DFT results

Calculations on alpha-cristobalite SiO2(101) bearing 4.9 × 10¹⁴ F atoms/cm², after subsequent adsorption of 1.2 × 10¹⁴ HF molecules/cm² (1.63 nm² cell) with HSE06//r²SCAN+rVV10 (remark: a rebuilt layer, which a real surface needn't reach) yield a valence-band maximum (VBM) of the upper half-slab on the absolute vacuum scale of -8.91 eV and a local LUMO energy in the slab's upper half (vacuum level as zero) of -1.85 eV.

With HSE06//r²SCAN+rVV10, we obtain for initially clean bixbyite Y2O3(111) with 4.6 O atoms per nm² each replaced by 2 Cl (1.94 nm² cell) (remark: a rebuilt layer, which a real surface needn't reach) a valence-band maximum (VBM) of the upper half-slab on the absolute vacuum scale of -8.29 eV and a local LUMO energy in the slab's upper half (vacuum level as zero) of -2.77 eV.

With r²SCAN+rVV10, we obtain for Si0.5Ge0.5(100)-(2×1), one H per dimer atom, with 3.3 H per nm² then replaced by Br (1.23 nm² cell) (remark: one random arrangement of the alloy; this method missed its lab check on level shifts) a valence-band maximum (VBM) of the upper half-slab on the absolute vacuum scale of -5.63 eV and a local LUMO energy in the slab's upper half (vacuum level as zero) of -4.24 eV.

Calculations on pristine m-HfO2(-111) after substitution of S for 5.3 O/nm² (1.31 nm² cell) with r²SCAN+rVV10 yield a valence-band maximum (VBM) of the upper half-slab on the absolute vacuum scale of -6.56 eV and a local LUMO energy in the slab's upper half (vacuum level as zero) of -3.94 eV.

With r²SCAN+rVV10, we obtain for hydroxylated h-La2O3(0001) (rearranged, surface OH) after OH → F substitution at 7.5 nm⁻² (1.20 nm² cell) a valence-band maximum (VBM) of the upper half-slab on the absolute vacuum scale of -5.71 eV and a local LUMO energy in the slab's upper half (vacuum level as zero) of -1.49 eV.

Calculations on S-substituted amorphous InGaZnO4 (6.0 O/nm² replaced, initially bare surface) (1.16 nm² cell) with HSE06//r²SCAN+rVV10 (remark: a rebuilt layer, which a real surface needn't reach; one patch of a glass that a learned potential made) yield a valence-band maximum (VBM) of the upper half-slab on the absolute vacuum scale of -7.25 eV and a local LUMO energy in the slab's upper half (vacuum level as zero) of -4.80 eV.

Calculations on AlN(10-10), with one NH2 on each top Al and one H on each top N, after adsorbing 1.1 HCl per nm² (0.93 nm² cell) with r²SCAN+rVV10 yield a valence-band maximum (VBM) of the upper half-slab on the absolute vacuum scale of -5.79 eV and a local LUMO energy in the slab's upper half (vacuum level as zero) of -1.69 eV.

Calculations on the (10-10) face of β-Si3N4, initially adsorbate-free, following HCl uptake of 1.5 molecules/nm² (1.32 nm² cell) with HSE06//r²SCAN+rVV10 (remark: a rebuilt layer, which a real surface needn't reach) yield a valence-band maximum (VBM) of the upper half-slab on the absolute vacuum scale of -5.95 eV and a local LUMO energy in the slab's upper half (vacuum level as zero) of -2.72 eV.

Calculations on initially bare InP(110), after adsorbing 1.4 Cl per nm² (1.47 nm² cell) with r²SCAN+rVV10 (remark: this method missed its lab check on level shifts) yield a valence-band maximum (VBM) of the upper half-slab on the absolute vacuum scale of -5.83 eV and a local LUMO energy in the slab's upper half (vacuum level as zero) of -4.36 eV.

Calculations on hydroxylated β-Ga2O3(010) (initially 5.8 terminal and 5.8 bridging OH/nm²) with 8.7 OH/nm² replaced by Cl (1.37 nm² cell) with r²SCAN+rVV10 (remark: a rebuilt layer, which a real surface needn't reach) yield a valence-band maximum (VBM) of the upper half-slab on the absolute vacuum scale of -8.20 eV and a local LUMO energy in the slab's upper half (vacuum level as zero) of -5.05 eV.

With HSE06//r²SCAN+rVV10, we obtain for Si(100)-(2×1), with one OH and one H on each dimer, and every OH on the same side of the row (1.18 nm² cell) a valence-band maximum (VBM) of the upper half-slab on the absolute vacuum scale of -5.19 eV and a local LUMO energy in the slab's upper half (vacuum level as zero) of -3.41 eV.

Calculations on fluorinated MgO(111) with 13.1 bridging F atoms per nm², in which 6.6 O atoms per nm² are then each replaced by 2 F (0.92 nm² cell) with HSE06//r²SCAN+rVV10 (remark: a rebuilt layer, which a real surface needn't reach) yield a valence-band maximum (VBM) of the upper half-slab on the absolute vacuum scale of -9.48 eV and a local LUMO energy in the slab's upper half (vacuum level as zero) of -2.61 eV.

With r²SCAN+rVV10, we obtain for the rearranged, fluorinated (10-10) surface of wurtzite ZnO with fluorine on it, after exchange of 1.5 oxygen atoms per square nanometer for 2 F each (1.34 nm² cell) (remark: a rebuilt layer, which a real surface needn't reach) a valence-band maximum (VBM) of the upper half-slab on the absolute vacuum scale of -7.80 eV and a local LUMO energy in the slab's upper half (vacuum level as zero) of -5.98 eV.

Calculations on fluorinated monoclinic ZrO2(-111) (restructured, F-bearing) after a surface uptake of 4.5 HF nm⁻² (1.33 nm² cell) with HSE06//r²SCAN+rVV10 (remark: a rebuilt layer, which a real surface needn't reach) yield a valence-band maximum (VBM) of the upper half-slab on the absolute vacuum scale of -9.99 eV and a local LUMO energy in the slab's upper half (vacuum level as zero) of -4.42 eV.

Calculations on a rearranged form of amorphous Ta2O5 with OH, after adsorbing 0.8 HF per nm² (1.27 nm² cell) with r²SCAN+rVV10 (remark: one patch of a glass that a learned potential made) yield a valence-band maximum (VBM) of the upper half-slab on the absolute vacuum scale of -7.33 eV and a local LUMO energy in the slab's upper half (vacuum level as zero) of -3.38 eV.

With HSE06//r²SCAN+rVV10, we obtain for initially bare bixbyite In2O3(111), after replacing 0.6 O per nm² by S (1.78 nm² cell) a valence-band maximum (VBM) of the upper half-slab on the absolute vacuum scale of -7.32 eV and a local LUMO energy in the slab's upper half (vacuum level as zero) of -4.90 eV.

Calculations on a restructured amorphous Al2O3 surface bearing OH groups following uptake of 3.6 HF per nm² (1.11 nm² cell) with HSE06//r²SCAN+rVV10 (remark: a rebuilt layer, which a real surface needn't reach; one patch of a glass that a learned potential made) yield a valence-band maximum (VBM) of the upper half-slab on the absolute vacuum scale of -7.24 eV and a local LUMO energy in the slab's upper half (vacuum level as zero) of -1.49 eV.

With r²SCAN+rVV10, we obtain for bare anatase TiO2(101) after bromine-for-oxygen substitution (1.7 O nm⁻² replaced, Br:O exchange ratio 2:1) (1.16 nm² cell) a valence-band maximum (VBM) of the upper half-slab on the absolute vacuum scale of -7.49 eV and a local LUMO energy in the slab's upper half (vacuum level as zero) of -5.71 eV.

With HSE06//r²SCAN+rVV10, we obtain for GaN(0001), with OH on three in four of the top Ga atoms and H2O on the rest, after replacing 8.6 OH per nm² by Cl (1.05 nm² cell) (remark: a rebuilt layer, which a real surface needn't reach; the polar slab has an unscreened field; the starting surface has a lower form) a valence-band maximum (VBM) of the upper half-slab on the absolute vacuum scale of -7.85 eV and a local LUMO energy in the slab's upper half (vacuum level as zero) of -3.98 eV.